r2SCAN run on In2Bi2S2SeTe3 in Imm2 finished: formation energy = -0.17 eV per atom
LDA run on WMoRuNi in Pmm2, Fe_Mo, sublattice concentration 1/8 finished: DOS near E_F (about ±0.4 eV) = 0.971 states/eV per atom
r2SCAN run on TiFe2Al in P4/mmm, O_i[0], 32-atom simulation cell, with respect to the elemental phases (remark: doubtful: the cells may be in different spin or electronic states, so their differences needn't come from the stated change) finished: defect formation energy = -2.58 eV
r2SCAN run on Ta3W2Mo2P7 in P3m1, Mn_W (site 1 of 2), sublattice concentration 1/6 finished: lattice parameter a = 3.263 Å, c-axis length = 22.61 Å, average bond length at the dopant site (6 nearest neighbors) = 2.389 Å, relative change in mean atomic volume = -0.721 %
rev-vdW-DF2 run on TaV2SnS8 in P2/m finished: DOS near E_F (about ±0.4 eV) = 0.570 states/eV per atom, degree of spin polarisation around E_F = 44.88 %, largest local magnetic moment (spin contribution) = 1.305 μB
HSE06 run on Ag2CuAl2 in R-3m finished: DOS near E_F (about ±0.4 eV) = 0.253 states/eV per atom
r2SCAN run on La2PtPdP2 in P-6m2, Vac_La[0], supercell size: 24 atoms finished: average outward relaxation of the first-neighbor shell around the defect = -0.009 Å, maximum host-atom displacement = 0.058 Å
HSEsol run on Hf2AlSi2 in Immm, Vac_Si[0], supercell size: 30 atoms finished: DOS near E_F (about ±0.4 eV) = 0.286 states/eV per atom
rMGGAC run on CrS2 in R3m finished: m_e* = 1.30 m0
WC run on ZrAu2Al in Fm-3m, (110) surface, 9.3 Å film (remark: doubtful: it includes the strain energy of another functional's geometry) finished: E_surf = 1.54 J/m2
MACE-MPA-0 (machine-learned potential) run on Ru2Co2NiAl5 in Amm2, (010) surface plane, 8.1 Å slab finished: E_surf = 2.16 J/m2
r2SCAN run on InAlPAs in Pmn21 finished: V/N = 24.2 Å³/atom
r²SCAN+rVV10 run on SeO2 in P212121, N substituting for O (1-fold site), 1 in 16 finished: total spin moment m_s of the cell = 1 μB, largest local magnetic moment (spin contribution) = 0.663 μB
vdW-DF2 run on TlMnAlF6 in P312, neutral He interstitial, 27-atom cell, from the pure elements (remark: doubtful: it includes the strain energy of another functional's geometry) finished: defect formation energy = 0.05 eV
PBEsol run on CdZnO2 in Cmc2_1, (010) surface plane, 6.3 Å slab finished: electron affinity χ = 5.24 eV
rigid-ion Morse (force field) run on Mg2SiGeO6 in C2/m finished: V/N = 9.1 Å³/atom
r2SCAN run on MAX-phase Nb2GaC, S_C, sublattice concentration 1/8 finished: DOS near E_F (about ±0.4 eV) = 0.440 states/eV per atom
LDA run on hexagonal diamond Si in P6_3/mmc, (10-11) surface plane, 4.4 Å layer with hydrogen surface passivation finished: ionization potential (IP) = 5.20 eV
r2SCAN run on Ru2Si in C2/m finished: shortest interatomic distance = 2.401 Å
HISS run on ScNb2B4 in Immm, (100) surface plane, 7.8 Å slab finished: E_vac − E_F = 3.93 eV
HSE12 run on 24R-SiC in R3m, Pd substituting for Si (site 6 of 8), 12.5% Pd (remark: doubtful) finished: total spin moment m_s of the cell = 0.080 μB
rev-vdW-DF2 run on GeSb2Te4 in R3m, Mg substituting for Ge, 25% Mg finished: computed energy gap between occupied and unoccupied states = 0.154 eV
LDA run on MoCu4 in I4/mmm, (110) surface plane, 5.4 Å slab finished: E_vac − E_F = 4.51 eV
LDA run on WRhPt in I4mm, (100) surface, 4.1 Å film finished: E_vac − E_F = 4.62 eV